Calculated properties

r2SCAN+rVV10//rev-vdW-DF2 run on the reaction AlH(CH3)2* → Al(CH3)2* + H* on Al-terminated θ-CuAl2(001) precovered with 2.2 acac per nm², 1.83 nm² cell, acac: acetylacetonate (remark: the same calculation in rev-vdW-DF2 missed its lab check on clean surfaces' barriers; the layer has a lower arrangement that the search missed; the surface itself rearranges; counts from the reactant's rearranged layer; the clean surface's cell may differ in width) finished: change in transition-state energy from the clean surface, with both energies relative to the gas = -0.10 eV
a mean-field microkinetic model on r2SCAN+rVV10//rev-vdW-DF2 (worse than guessing on published processes) run on thermal ALD of Mo on Mo(110) from MoOCl3, then Zn(C2H5)2, doses: 10 Pa for 2 s then 100 Pa for 10 s, with 5 s purges (remark: this model missed its lab check; the cycles deposit an excess of the co-reactant's metal, off the film's composition, with solid C favoured; the outcome rests on a by-product's vapour pressure, which is very unsure) finished: net growth per cycle (GPC) of Mo at 200 °C = 1.1 atoms/nm²
r2SCAN+rVV10 run on free-standing HfO2 slab (parent phase: polar orthorhombic Pca21, orientation: (010), cation layers: 6), polar along c, peroxide formed by adding 2 O to each face of the 26 Å² cell (remark: not checked against measurements) finished: surface energy σ (mean of both faces, relative to the crystal and free O2 at 0 K) = 2.36 J m⁻², excess energy over the bulk monoclinic (P21/c) polymorph and free O2 molecules at 0 K = 691.7 meV per cation, energy of the parent bulk crystal relative to the bulk monoclinic (P21/c) phase = 44.8 meV per cation, E_ads per O bound as peroxide (vs. bare film + O2, negative if favorable) = 0.027 eV, absolute value of the vacuum-level discontinuity across the film = 1.30 eV, ionization potential change ΔI compared with the bare slab (bulk valence band top to vacuum level, both faces averaged) = 1.05 eV
PBEsol run on C grain-boundary diffusion in fcc Rh along the Σ5 (310)[001] symmetric tilt boundary (remark: the same calculation in r2SCAN missed its lab check) finished: interstitial C migration energy along [001] = 0.76 eV, interstitial C migration energy along [1-30] = 0.97 eV
transition-state theory on r2SCAN+rVV10 run on Ru(0001) (clean surface), reaction [C6H6N]* + Ru(cymene)(chd) → [C6H6N]Ru(cymene)* + chd (Ru(cymene)(chd) = (1,3-cyclohexadiene)(p-cymene)ruthenium) at a full inhibitor layer of aniline (bound by aniline → C6H6N* + ½ H2; 1.9 per nm²), in-plane cell area 1.57 nm², pressure of the gas 10 Pa (remark: not checked against measurements; from a constrained structure, not a true saddle; with estimated vibrations) finished: log10 of the frequency factor for reaction of the adsorbed molecule in s⁻¹ at 250 °C = 12.3, log10 of the surface reaction rate constant relative to the adsorbed state, k in s⁻¹, T = 250 °C = -7.8
PBEsol run on wurtzite ZnO (space group P63mc), (V_Zn + Ni_Zn) complex, at the energy minimum of the migration path (remark: a rival form or path lies close; the supercell may bias an open shell's anisotropy; not checked against measurements) finished: lowest of the three principal elastic dipole components, charge -2, Fermi level pinned to the VBM (positive = lattice dilation) = -1.6 eV, intermediate principal component of the defect elastic dipole in charge state -2, Fermi energy at the valence-band maximum, positive for a defect that expands the host = -1.3 eV, P_max(q = -2, EF = E_VBM), largest eigenvalue of the elastic dipole tensor (positive = expansion) = 0.9 eV
optB88-vdW//rev-vdW-DF2 run on Me-amd* + CH3CH2OH* → HMe-amd* + CH3CH2O* on the Ir(111) surface, HMe-amd: N,N'-dimethylacetamidine, Me-amd: N,N'-dimethylacetamidinate (remark: the same calculation in rev-vdW-DF2 missed its lab check; the top lies below the separated reactants or products) finished: energy barrier measured from the isolated adsorbed reactants = 0.31 eV
LAK on r2SCAN geometries run on a-InGaZnO (In:Ga:Zn = 2:1:1), In atom (bonded to 6 O; 2.62 Å from the defect) at interstitial H (charge -1; as a hydroxyl; nearest metals In at 2.6 Å, Zn at 2.6 Å, In at 2.6 Å, In at 2.6 Å and Zn at 2.7 Å) (remark: such values missed their lab check, which had only other elements; a learned potential made the glass; it may ionize in a larger cell; metals trap two of the electrons, and in HSE06 such forms are almost never as stable as charge +1) finished: ¹¹⁵In quadrupolar coupling constant C_Q = 183 MHz
PBEsol on r2SCAN geometries run on Ti2N (space group P42/mnm), Ge_N, element-rich limits at μi = μi(pure element) or where a vacancy formation energy reaches zero, other compounds neglected (remark: not checked against measurements) finished: defect formation energy of dissolved Ge, Ti-rich chemical potentials, bulk Ge reference = 1.72 eV, defect formation energy of dissolved Ge, N-rich chemical potentials, bulk Ge reference = 6.14 eV
r2SCAN run on amorphous InGaZnO4 generated with a cooling rate of 270 K/ps, In atom (bonded to 5 O; 3.62 Å from the defect) at an O vacancy holding one H (charge -1; as H on metal; the missing O was bonded to 2 In, 1 Ga and 1 Zn; nearest metals In at 1.9 Å, Ga at 1.9 Å, Zn at 2.0 Å, In at 2.7 Å and Ga at 3.6 Å) (remark: not checked against measurements; a learned potential made the glass; it may ionize in a larger cell; metals trap two of the electrons, and in HSE06 such forms are almost never as stable as charge +1; without the cell's charged background, about 0.2 eV higher per unit of positive charge; with the core hole its sign may differ) finished: In 1s binding energy shift in the initial-state approximation, relative to the In mean in the pristine film = 0.63 eV, initial-state contribution to the In 1s binding energy shift, referenced to the same atom with no defect present = 0.13 eV
LAK on r2SCAN geometries run on a-InGaZnO (In:Ga:Zn = 1:3:2), Ga atom (with a share of the trapped electrons; neighbours O at 1.83, 1.90 and 1.99 Å; nearest metal In at 2.57 Å; 2.92 Å from the defect) at interstitial H (charge -1; as a hydroxyl; nearest metals Zn at 2.4 Å, Zn at 2.5 Å, Zn at 2.8 Å, In at 2.9 Å and Ga at 2.9 Å) (remark: such values missed their lab check; a learned potential made the glass; metals trap two of the electrons, and in HSE06 such forms are almost never as stable as charge +1; the sign means little, as η is near 1) finished: ⁷¹Ga quadrupole coupling C_Q (eQV_zz/h) = -24.4 MHz, η (EFG) = 0.97
RPBE run on lone cobalt adatom on a pseudomorphic Ru monolayer film on Ta(110) (remark: the same calculation in r2SCAN+rVV10 missed its lab check on metal adatoms; it's partly embedded in the top layer; functionals disagree on its spin; the clean slab's structure differs between functionals; the added element's arrangement is assumed) finished: Ead, free-atom reference (negative for exothermic adsorption) = -3.977 eV